- monoclinic hafnia, oxygen-site vacancy paired with a titanium-on-hafnium substitution, lowest-energy configuration for each charge state: DD-r²SCAN (remark: not checked against measurements) lowest eigenvalue of the elastic dipole tensor in charge state +2, with the Fermi level at the VBM (positive for lattice expansion) -15.0 eV, elastic dipole P_mid (intermediate eigenvalue, positive for outward expansion of the crystal), charge +2, EF = VBM -5.5 eV, largest principal value of the elastic dipole tensor in charge state +2 with the Fermi level at the VBM (positive for lattice expansion) -0.5 eV
- amorphous oxide of In and Ga in the atomic ratio 1:5, O atom (bonded to 1 In and 2 Ga; 2.52 Å from the defect) at interstitial H (charge -1; as H on metal; nearest metals In at 1.7 Å, Ga at 2.3 Å, Ga at 2.7 Å, Ga at 2.9 Å and Ga at 3.0 Å): DFT-r2SCAN (remark: such values missed their lab check; a learned potential made the glass; usually not the lowest form at this charge; includes a lasting rearrangement of the glass; the sign means little, as η is near 1) C_Q (e²qQ/h) of ¹⁷O -5.03 MHz, quadrupole asymmetry parameter η 0.96
- ordered Hf0.5Zr0.5O2 (space group Pc), nitrogen-on-oxygen substitution paired with a nitrogen-on-oxygen substitution, polar orthorhombic, layer-by-layer Hf/Zr ordering on (001) planes, defect charge +3, occupying 3- and 4-coordinated O sites, C1 point symmetry: DFT-r2SCAN N-N bond distance at the defect site 1.171 Å, net integrated spin magnetization 1 μ_B
- bare Mo(110), band of the skeletal bend at Si bonded to three F and Mo (mixed with the Mo-F stretch of F bonded to Mo and Si; the lower in wavenumber of 2 such; one mode per cell) at the reacting site before the step F* + SiF3* → SiF4 (earlier: SiF4 dissociates at its bond to F), 1.1 nm² cell: r²SCAN+rVV10 (remark: not checked against measurements) per-cell infrared absorption intensity for light polarized normal to the surface 0.0 km/mol
- SiO2(101) surface in the α-cristobalite phase with a silanol number of 4.9 OH/nm² (single silanols), etch step (*O)Si(CH3)3 + HF(g) + H2O(g) → *OH + H2O(g) + SiF(CH3)3(g) (HF breaking the last Si-O back bond, with H2O as the proton's relay), A_cell = 1.63 nm²: r²SCAN+rVV10 vibrational zero-point correction to ΔE‡ with respect to the pre-reaction adsorption complex -0.07 eV, ZPE correction to ETS (referenced to the separated reactants) 0.15 eV, E_coads(with ZPE) − E_coads(without ZPE) for both molecules before reaction 0.22 eV, ZPVE term in ΔEr (sep. reactants → sep. products) 0.05 eV
- transition state 1 of OH⁻ cleaving the Si-C bond between Si(OH)3 and CH3 in an organosilicate low-k dielectric cluster model, in water, 6 further explicit waters, etchant at 1 mol/L, associative path; at this point: Si-O forms and H transfer: ωB97M-V/SMD//B3LYP-D4 Wiberg index of the scissile Si–C bond to the leaving group 0.79, net atomic charge of the silicon centre from intrinsic atomic orbitals 1.79 e, IAO charge q(C) of the leaving atom -0.92 e, Wiberg bond index of the forming Si–O bond 0.21
- silicon carbide (space group F-43m), S_C at the perfect screw dislocation, Burgers vector 1/2⟨110⟩, line along ⟨110⟩, core structure: glide set, reconstructed with a double period, one defect per 12.3 Å of line: DFT-r2SCAN (remark: this method missed its lab check in Si) defect–dislocation binding energy at EF = EV + 0.28 eV, positive for attraction 0.85 eV, defect–dislocation binding energy at EF = EV + 1.72 eV, positive for attraction 1.86 eV
- hydroxylated w-ZnO(0001) with a bridging OH coverage of 5.6 nm⁻², Sn atom (in C8H21N2Sn; bonded to 2 N and C, and to 2 O of the surface) of the adsorbed product of the step O-H* + Sn(tBu)(NMe2)3 → O-Sn(tBu)(NMe2)2* + HNMe2, adsorbate coverage of 0.92 per nm²: PBEsol ΔSCF on r²SCAN+rVV10 geometries (remark: not checked against measurements; the slab has an unscreened polarization field; the product may have lower forms) core-level Sn 3d5/2 binding-energy shift (relative to Sn bonded to 3 N and C in gaseous Sn(tBu)(NMe2)3) -2.02 eV
- reaction in which peracetic acid oxidizes the Si–Ge bond of the SiGe model cluster SiH(GeH3)(SiH3)–GeH3 in water, microsolvated by 3 additional H2O, etchant at 1 M, multistep oxidative route, not the lowest identified: ωB97M-V/C-PCM//B3LYP-D4 (remark: this method missed its lab check; rough, as a constrained structure stands in for a saddle; ωB97M-V's barriers for Ge and SiGe are far above those from measured etch rates) overall free-energy barrier ΔG‡ (25 °C, largest climb from the reactants or any earlier minimum) 132.0 kJ mol⁻¹
- gaseous CuCp(N2), name: (cyclopentadienyl)(dinitrogen)copper: CCSD(T)//ωB97X-D3(BJ) (remark: not checked against measurements; a structure keeps a stray imaginary mode) adiabatic IE 7.68 eV
- GaN:Zr (P63mc, [Zr] = 2.7×10²¹ cm⁻³, 6.25% of Ga sites), periodic neutral impurities, r2SCAN lattice of the undoped host, spin-orbit coupling neglected: TASK on r²SCAN geometries (remark: not checked against measurements; dopant states pin the Fermi level, so the carrier count is an estimate) mean energy of the lowest majority-spin Zr d level in the conduction band above the valence band edge 4.55 eV, bottom of the lowest majority-spin Zr d level in the conduction band, above the valence band edge 4.41 eV, top of the lowest Zr d level for majority spin inside the conduction band, VBM-referenced 4.65 eV, electron occupancy of the lowest spin-up (majority) Zr d level in the conduction band 35 %, Zr contribution to the lowest Zr d level in the conduction band, majority-spin channel 68 %
- Sr-Mo co-doped m-HfO2 (P21/c), 6.25 cat% Sr and 6.25 cat% Mo, fully relaxed, single Hf28Sr2Mo2O64 SQS: DFT-PBEsol orientationally averaged static dielectric constant, clamped cell 21.0, minimum principal value of the static relative permittivity tensor at fixed strain 17.0, middle eigenvalue of the static dielectric tensor at fixed strain 22.2, ε_max^S (static, largest principal value) 23.9
- bixbyite (Ia-3) In2O3 with a hydroxylated (111) face carrying bridging OH at an areal density of 3.4 nm⁻², surface In atom (bonded to 5 O; 1.4 Å below the adsorbate-free surface's top heavy atom) beside the adsorbed product of the step O-InMe2* + O3 → O-InMe(CH2-OOOH)* (earlier: InMe3 binds at O-H and loses Me as CH4), adsorbate coverage of 0.56 per nm²: r²SCAN on r²SCAN+rVV10 geometries (remark: the product may have lower forms) ground-state QTAIM charge of In 1.93 e, In Bader charge (core-hole state, incl. hole charge) 2.34 e
- the aqueous cleavage of the Si-N bond of Si(NH2)3-NHSiH3 (a cluster model of silicon nitride) by water (helped by H3PO4), 3 further explicit waters, etchant at 1 mol/L, associative path: r²SCAN-D4/SMD//B3LYP-D4 (remark: this method missed its lab check; probably overstates the barrier, as another protonated group would leave first; a lower path may exist; ωB97M-V's Si-N barriers are far below those from measured etch rates) overall free-energy barrier ΔG‡ (25 °C, largest climb from the reactants or any earlier minimum) 36.0 kJ mol⁻¹, per-bond log10 TST rate (rate in s⁻¹) for 1 M etchant at T = 25 °C 6.5
- gaseous SiEtF3, name: ethyltrifluorosilane: binary-encounter-Bethe (BEB) theory on G0W0 levels//ωB97X-D3(BJ) (remark: not checked against measurements) position of the maximum in the electron ionisation cross-section 94 eV
- zinc-blende GaP (space group F-43m), N on P's site next to a vacancy of P, charge 0, spin 1/2, about C1 symmetry, nucleus: Ga with 1 N at 2.06 Å and 2 P at 2.44 to 2.45 Å, with the most spin: PBEsol on HSE06 geometries (remark: this charge is never the stable one) net spin within the atom's Voronoi cell 0.344 electrons
- ruthenium aluminide (space group Pm-3m), vacancy-mediated lanthanum diffusion, on the Al sublattice, in a pair with one Al vacancy: DFT-r2SCAN (remark: this method missed its lab check; a structure wasn't relaxed in its final electronic state; an upper bound; the vacancy wasn't relaxed in its final electronic state) activation energy of diffusion at a fixed vacancy concentration 2.94 eV
- pristine (001) facet of C54-type TiSi2, surface Ti atom (bonded to 8 Si, and to N of the adsorbate; 0.2 Å above the adsorbate-free surface's top heavy atom; one of 2 alike) beside intact adsorbed ZrCp(NMe2)3, adsorbate coverage of 0.64 per nm²: r²SCAN on r²SCAN+rVV10 geometries (remark: the thin slab distorts; the surface is metastable, as it has a lower form; at best metastable, as a reacted form is lower) ground-state QTAIM charge of Ti 1.36 e, Ti Bader charge (core-hole state, incl. hole charge) 0.96 e, spread of initial-state Ti 2p3/2 binding-energy shifts over like sites (maximum minus minimum) 0.06 eV
- gaseous In(OH)2Cl: ωB97X-D3(BJ) electric dipole moment 0.86 D
- HI* → H* + I* on CH2CHCH2-precovered Rh(111) (3.0 CH2CHCH2/nm²), slab cell with a surface area of 1.01 nm²: harmonic transition-state theory on r²SCAN+rVV10//rev-vdW-DF2 (remark: the same calculation in rev-vdW-DF2 missed its lab check on clean surfaces' barriers; an adsorbed state may be short-lived; the saddle is mainly another motion than the bond's breaking; the slab's lower magnetic state isn't used) 200 °C forward rate constant, log10(k/s⁻¹) 10.9, 300 °C forward rate constant, log10(k/s⁻¹) 11.1, 400 °C forward rate constant, log10(k/s⁻¹) 11.2
- aqueous conversion of [Sn(C2H9N2)(OH)(H2O)3]²⁺ (roughly square pyramidal, singlet, ligand bound by 1 amine N, protonated at amine N) to [Sn(C2H9N2)(OH)(H2O)2]²⁺ (seesaw, singlet, ligand bound by 1 amine N, protonated at amine N), balanced by liquid water; ligand, in any protonation state: ethylenediamine: LC-ωPBE-D3(BJ)/SMD//B3LYP-D4 with no outer waters (remark: not checked against measurements) ΔG°(25 °C) -10.9 kJ mol⁻¹
- surface reaction Al(C2H5)2Cl* → Al(C2H5)Cl* + C2H5* on θ-phase CuAl2(101) (Al/Cu termination): optB88-vdW//rev-vdW-DF2 (remark: this method puts whole depositions too far uphill) energy change of the surface reaction, each species adsorbed on its own 0.07 eV
- reaction Ni(dmap)2* → Ni(CH3N(CH3)CHCH(CH3)O)(dmap)* + H* on Ni/Si-terminated NiSi(111) precovered with 3.9 I per nm², 1.54 nm² cell, dmap: 1-dimethylamino-2-propoxide: harmonic transition-state theory on rev-vdW-DF2 (remark: this method missed its lab check on clean surfaces' barriers; the barrier may be far too high, as the path may not begin at the reactant's lowest pose; the layer rearranges into a higher form than its reference, and a lower one may exist; any barrier to entering the layer is left out; may be too fast, as any rise to the separated fragments isn't counted) log₁₀ of the reaction probability per gas-surface collision at 300 °C, without blocking by the layer 0.0
- the reaction Ta(CH3)3Cl2* → Ta(CH2)(CH3)2Cl2* + H* on Si-terminated TaSi2(10-12) precovered with 13.8 H per nm², 1.53 nm² cell: RPBE//rev-vdW-DF2 (remark: the surface itself rearranges) saddle-point energy with respect to the gaseous reactant 2.65 eV